Simulation summary

tetragonal tungsten nickel aluminum germanide (W2Ni4Al3Ge3) in I4/mmm by r2SCAN → lowest optical-branch frequency at the BZ center (negative for an imaginary mode) -41.59 cm⁻¹
triclinic Li2CaMgBr4Cl2 in P1 by EV93 (remark: doubtful) → conduction-band effective mass 1.28 m_e
tetragonal ordered KLiSe0.5Te0.5 in P4mm, +1.2% strain applied along the [110] axis by r2SCAN → energy relative to the unstrained structure 0.504 meV per atom, σ_uniaxial (tensile > 0) 0.487 GPa
tetragonal strontium zinc platinum germanide (SrZn2PtGe) in I4mm, cell parameters taken from SrMg2PtGe by PBEsol → ρph(300 K) in the ab plane 37.62 micro-ohm cm, phonon-limited resistivity along the c axis at 300 K 20.56 micro-ohm cm, λep 0.609, electron mean free path at 300 K 5.277 nm
Li2Te in P63/mmc by SG4 → lowest optical-branch frequency at the BZ center (negative for an imaginary mode) 57.04 cm⁻¹
rhombohedral ordered Cd0.2Zn0.8Te in R3m by Stillinger-Weber (force field) → K0 50 GPa
Cd3HgSSe2Te in Cm by Stillinger-Weber (force field) → Hill-averaged shear modulus GH 26.59 GPa, Young's modulus E in the Hill approximation 68.23 GPa, max. Γ phonon freq. (computed cell) 343.1 cm⁻¹, formation energy referenced to the I-42m phases of Cd4SSe2Te and Hg4SSe2Te -0.338 meV per atom, Poisson's ratio (Voigt–Reuss–Hill average) 0.283, polycrystalline longitudinal sound velocity 3.751 km s⁻¹
cubic ordered MgS0.25Se0.75 in Pm-3m, -1% strain applied along the [001] axis by PBEsol → lowest optical-branch frequency at the BZ center (negative for an imaginary mode) 78.31 cm⁻¹, ε∞ (isotropic average) 6.387, zero-frequency electronic refractive index (directional average) 2.527
orthorhombic barium aluminum gallium selenide (BaAlGaSe4) in Ama2 by r2SCAN → formation enthalpy -1.41 eV/atom
orthorhombic ordered Si0.5Ge0.5 in Pmna by LDA → cell volume per atom 20.6 A^3/atom
NaBrF2 in P63/mmc, -0.5% uniaxial strain along [0001] by rSCAN → calculated minimum direct energy gap 1.867 eV
monoclinic ordered In0.5Ga0.5Y2N3 in Cm by HSE06 → calculated band gap 2.06 eV